SnNaS2 (space group No. 166) was studied in G0W0@r2SCAN, where its narrowing of the bands at the Fermi level by G0W0 from r2SCAN equals 2 %, its occupied bandwidth by G0W0 from r2SCAN equals 1.13 eV and its quasiparticle weight Z at the Fermi level by G0W0 from r2SCAN equals 0.62. simple cubic BiBaO3 was studied in G0W0@r2SCAN, where its narrowing of the bands at the Fermi level by G0W0 from r2SCAN equals -6 %, its occupied bandwidth by G0W0 from r2SCAN equals 14.49 eV and its quasiparticle weight Z at the Fermi level by G0W0 from r2SCAN equals 0.68. Within G0W0@r2SCAN, Nb6SnSe8 (space group No. 147) is found to have a narrowing of the bands at the Fermi level by G0W0 from r2SCAN of 1 %, an occupied bandwidth by G0W0 from r2SCAN of 8.71 eV and a quasiparticle weight Z at the Fermi level by G0W0 from r2SCAN of 0.69. Within G0W0@r2SCAN, Hf3Na2S6 (space group No. 12) is found to have a narrowing of the bands at the Fermi level by G0W0 from r2SCAN of 0.00 %, an occupied bandwidth by G0W0 from r2SCAN of 0.78 eV and a quasiparticle weight Z at the Fermi level by G0W0 from r2SCAN of 0.63. Hg2KF6 (space group No. 155) was studied in G0W0@r2SCAN, where its narrowing of the bands at the Fermi level by G0W0 from r2SCAN equals -4 %, its occupied bandwidth by G0W0 from r2SCAN equals 6.76 eV and its quasiparticle weight Z at the Fermi level by G0W0 from r2SCAN equals 0.53. HgBiBaKO6 (space group No. 216) was studied in G0W0@r2SCAN, where its narrowing of the bands at the Fermi level by G0W0 from r2SCAN equals -11 %, its occupied bandwidth by G0W0 from r2SCAN equals 7.45 eV and its quasiparticle weight Z at the Fermi level by G0W0 from r2SCAN equals 0.58. Within G0W0@r2SCAN, Ta2Ti2SrBa2KO12 (space group No. 115) is found to have a narrowing of the bands at the Fermi level by G0W0 from r2SCAN of 9 %, an occupied bandwidth by G0W0 from r2SCAN of 0.33 eV and a quasiparticle weight Z at the Fermi level by G0W0 from r2SCAN of 0.55. Zr4O5F (space group No. 111) was studied in G0W0@r2SCAN, where its narrowing of the bands at the Fermi level by G0W0 from r2SCAN equals -6 %, its occupied bandwidth by G0W0 from r2SCAN equals 3.92 eV and its quasiparticle weight Z at the Fermi level by G0W0 from r2SCAN equals 0.65.